formula, space group, theory, computed band gap Eg [eV]
tetragonal NaGaTe₂, I4̄2d, GLLB-SC, 2.79